Calculated properties

phonons alone in r²SCAN, at 300 K gives BaTlSn4 (space group P6/mmm) a r2SCAN electron mean free path at 300 K of 4.7 nm. phonons alone in r²SCAN, at 300 K gives Hf2SnB3 (space group P-6m2) a r2SCAN electron mean free path at 300 K of 22.3 nm. phonons alone in r²SCAN, at 300 K gives gamma-TiCu a r2SCAN electron mean free path at 300 K of 6.4 nm. phonons alone in r²SCAN, at 300 K predicts that Heusler Cu2TiIn has a r2SCAN electron mean free path at 300 K of 6.9 nm. phonons alone in r²SCAN, at 300 K gives BaAg2GeAs (space group I4mm) a r2SCAN electron mean free path at 300 K of 10.0 nm. phonons alone in r²SCAN, at 300 K gives ThNi2Si2 (space group I4/mmm) a r2SCAN electron mean free path at 300 K of 7.5 nm. phonons alone in r²SCAN, at 300 K gives SrCuSb (space group P-6m2) a r2SCAN electron mean free path at 300 K of 12.1 nm. phonons alone in r²SCAN, at 300 K gives LiHg3 (space group P6_3/mmc) a r2SCAN electron mean free path at 300 K of 4.8 nm. phonons alone in r²SCAN, at 300 K predicts that MgRh3Al2 (space group P-3m1) has a r2SCAN electron mean free path at 300 K of 59.1 nm. phonons alone in r²SCAN, at 300 K predicts that Th2SiAs (space group P4/mmm) has a r2SCAN electron mean free path at 300 K of 9.6 nm. phonons alone in r²SCAN, at 300 K gives CaIrAs (space group P213) a r2SCAN electron mean free path at 300 K of 8.6 nm. phonons alone in r²SCAN, at 300 K predicts that TcIrSi2 (space group Fm-3m) has a r2SCAN electron mean free path at 300 K of 35.5 nm. phonons alone in r²SCAN, at 300 K predicts that MgAg3 (space group P63/mmc) has a r2SCAN electron mean free path at 300 K of 32.4 nm. phonons alone in r²SCAN, at 300 K predicts that Na4AgAu (space group P4/mcc) has a r2SCAN electron mean free path at 300 K of 29.5 nm. phonons alone in r²SCAN, at 300 K predicts that LiTi3Al4 (space group P4/mmm) has a r2SCAN electron mean free path at 300 K of 5.8 nm. phonons alone in r²SCAN, at 300 K gives TiCu2P2 (space group P-3m1) a r2SCAN electron mean free path at 300 K of 13.1 nm.